- orthorhombic Ba2Cu4AsSb3 (C222, No. 21), lead atom occupying an antimony lattice site (4-fold site), on 1 of 9 sublattice sites: OFR2 (remark: doubtful: it includes the strain energy of another functional's geometry) substitution energy 0.52 eV
- PdNi2Ge2 (P1), In substituting for Pd (12-fold site), 1 in 6: HSE06 substitution energy 1.77 eV
- A15 Mo3Si (Pm-3n, No. 223), rhodium atom occupying a molybdenum lattice site, on 1 of 24 sublattice sites: PBEsol substitution energy 0.76 eV
- monoclinic Fe11Si (C2/m, No. 12), osmium atom occupying an iron lattice site (site 1 of 5), on 1 of 33 sublattice sites: SevenNet-l3i5 (machine-learned potential) substitution energy 1.01 eV